Computed values

Crystal; Case; Theory; Cu-P distance [Å]
gaseous Cu(PMe3); name: (trimethylphosphine)copper; ωB97X-D3(BJ); 2.281
gaseous Cu(PF3)⁻; singlet, anion of: (trifluorophosphine)copper; ωB97X-D3(BJ); 2.619